NbWS3Se (space group #1), neutral antisite niobium on the tungsten sublattice (Nb_W) (next to 3 S and 3 Se), 24-atom host supercell | vdW-DF-cx | density of states N(E) averaged over approximately EF ± 0.4 eV: 0.516 states/eV per atom
MnCoPd6 (space group #123) | r²SCAN | density of states N(E) averaged over approximately EF ± 0.4 eV: 0.738 states/eV per atom | spin polarisation in the vicinity of the Fermi level: -30.46 % | maximum local spin moment: 4.068 μ_B